RPBE predicts that Hf at a Σ = 11 (332)[1-10] symmetric tilt GB in body-centred cubic Mo (0.93 nm² per solute atom) (remark: the same calculation in r2SCAN missed its lab check) has a segregation energy from a substitutional site in bulk Mo (negative if bound) (most stable site) of -0.59 eV.